ωB97M-V//ωB97X-D3(BJ) gives gaseous V(O)Et2 (name: diethyloxovanadium) (remark: not checked against measurements) an adiabatic ionisation potential (AIP) of 7.12 eV.
ωB97M-V/SMD//B3LYP-D4 gives Sc silicate Sc-O scission by HF with H3O⁺ (aqueous, cluster model Sc(OH)2(H2O)-OSi(OH)3) (with 3 extra waters treated explicitly, 1 mol L⁻¹ preassembled etchant, metal first coordinates the incoming group) (remark: this method missed its lab check; the metal has fewer neighbors than in many solids, so may react far more easily than its film; the metal may hold too few waters; ωB97M-V's barriers on metals are below measured ones; forms with a further bridge, which can be much lower, were left out) a contribution of the gas-phase electronic energy to Δ‡G at T = 25 °C of 45.3 kJ mol⁻¹, a continuum solvation contribution to the Gibbs energy of activation at 25 °C of 14.3 kJ mol⁻¹, a ZPE part of the Gibbs barrier (25 °C) of -8.4 kJ mol⁻¹, a thermal contribution to the activation enthalpy (excluding zero-point energy) at 25 °C of -0.6 kJ mol⁻¹ and an entropy correction (-TΔS) to the Gibbs activation energy at 25 °C of 1.0 kJ mol⁻¹.
r2SCAN gives MgZnO2 (Pmc21) with 6.25% of the Mg sites occupied by Sb (1.3×10²¹ cm⁻³) (ordered alloy, periodic array of neutral dopants, at the undoped r2SCAN lattice, site symmetry m) (remark: not checked against measurements; another form is close in energy, and other methods may prefer it) a lattice strain along a if the cell were freed of 0.343 %, a relaxed-cell strain along b of 0.224 %, a strain along the c axis if the cell were allowed to relax of 1.214 %, a linear lattice dilation per unit dopant density of 4.48 Å3 and a computed lattice-strain contribution to the doping-induced band gap change of -0.067 eV.
DD-PBE0 on HSE06 geometries predicts that a magnesium-for-gallium substitution neighboring a magnesium-for-gallium substitution (Mg_Ga–Mg_Ga) in wurtzite GaN (space group P6_3mc, hexagonal) (charge -1, spin 1/2, about Cs symmetry, nucleus: Mg with 4 N at 2.00 to 2.14 Å, part of the defect, 2.14 Å from the atom with the most spin) (remark: the isotropic part lacks core polarization) has an A_iso(²⁵Mg) of 5.28 MHz and a b(²⁵Mg) = (A∥ − a)/2 of -1.47 MHz.
harmonic transition-state theory on r2SCAN+rVV10//rev-vdW-DF2 gives the reaction RuF5* + Si* → RuF4* + SiF* on Ru/Si-terminated CsCl-type RuSi(110) precovered with 14.4 Si per nm² (0.97 nm² of surface per periodic cell) (remark: the same calculation in rev-vdW-DF2 missed its lab check on clean surfaces' barriers; an adsorbed state may be short-lived; it may split as it lands; the surface itself rearranges; the barrier may be far too high, as the path may not begin at the reactant's lowest pose; the path may rise further; only an estimate, as no saddle converged; may be too fast, as any rise to the separated fragments isn't counted) a log₁₀(k1/s⁻¹), forward step, per site with θ = 1 for each adsorbed reactant, T = 200 °C of -0.2, a log₁₀(k1/s⁻¹), forward step, per site with θ = 1 for each adsorbed reactant, T = 300 °C of 2.1 and a log₁₀(k1/s⁻¹), forward step, per site with θ = 1 for each adsorbed reactant, T = 400 °C of 3.8.
LAK ΔSCF on r2SCAN geometries gives an O atom (neighbours In at 2.04 Å (which has 6 O), In at 2.05 Å (5 O), In at 2.11 Å (5 O)) in amorphous In-Zn-O with In:Zn = 2:1 (sample 8, generated by quenching, no defect introduced) (remark: not checked against measurements; a learned potential made the glass) a ΔBE(O 1s) relative to the O mean in the defect-free film of -0.33 eV.
r2SCAN predicts that the layered hexagonal polymorph of AlN (kept unbuckled) with magnesium on 18.8% of the metal sites and 6.25% of the nitrogen sites vacant for charge balance (0 GPa, Al39Mg9N45 quasirandom supercell, single configuration) (remark: not checked against measurements) has an energy above the wurtzite phase of 89.8 meV per formula unit.
r2SCAN + harmonic transition-state theory gives fluorine hopping between interstitial positions in Al1 N1 Ti2 (space group P6_3/mmc, hexagonal) (fastest direction, in the (001) plane, at 1 bar F2, assuming a dilute solution and no compound formation) (remark: not checked against measurements; one saddle of the network is mostly a move of host atoms, with an assumed prefactor; beyond the dilute limit, so only a formal value) a log₁₀[Φ/(atoms m⁻¹ s⁻¹)] at 100 °C of 37.8, a log₁₀[Φ/(atoms m⁻¹ s⁻¹)] at 400 °C of 29.1 and a log₁₀[Φ/(atoms m⁻¹ s⁻¹)] at 800 °C of 25.1.
harmonic transition-state theory on r2SCAN+rVV10//rev-vdW-DF2 gives the reaction MoH2(EtCp)2* → MoH2(cyclo[C(CHCH3)CHCHCHCH])(EtCp)* + H* on Mo(110) precovered with 9.1 H per nm² (1.75 nm² of surface per periodic cell) (remark: the same calculation in rev-vdW-DF2 missed its lab check on clean surfaces' barriers; may be too fast, as any rise to the separated fragments isn't counted) a log10 of the reactive uptake coefficient at 300 °C, excluding site blocking by the layer of 0.0.
r2SCAN gives a near-interface B_C defect in SiO2/4H-SiC(11-20) (2.2 Å on the 4H-SiC side of interface 1) (remark: one site in one model; one charge is only metastable; includes a wider rearrangement of the stack; the same calculation in HSE06 missed its lab check) a thermodynamic transition level ε(+3/+2) relative to the 4H-SiC valence band maximum of -0.54 eV and a thermodynamic transition level ε(+2/+1) relative to the 4H-SiC valence band maximum of -0.31 eV.
ωB97M-V/SMD//B3LYP-D4 predicts that the aqueous cleavage of the Si-Si bond of SiHF-Si on an edge of a ten-atom cage cut from silicon and capped with H, as on a (100) face (a cluster model of silicon) by OH⁻ with N(CH3)4⁺ (3 further explicit waters, etchant at 1 mol/L, its parts already together, associative path) (remark: this method missed its lab check; no saddle was found, so a constrained structure stands in for it) has an electronic energy of the first transition structure (Si–O formation accompanied by H transfer) measured from the reactants at infinite separation of -33.0 kJ mol⁻¹ and an electronic energy at the second saddle point (breaking Si···Si bond) with the separated reactants taken as zero of -92.8 kJ mol⁻¹.
LAK on r2SCAN geometries gives a Ga atom (bonded to 5 O; to 4 O without the defect; 2.63 Å from the defect) at interstitial H (charge -1; as a hydroxyl; nearest metals Zn at 2.4 Å, Zn at 2.4 Å, Zn at 2.5 Å, Ga at 2.6 Å and Zn at 2.8 Å) in amorphous Ga-Zn-O with Ga:Zn = 1:5 (remark: such values missed their lab check; a learned potential made the glass; metals trap two of the electrons, and in HSE06 such forms are almost never as stable as charge +1; the sign means little, as η is near 1) a C_Q(⁷¹Ga) of -14.8 MHz.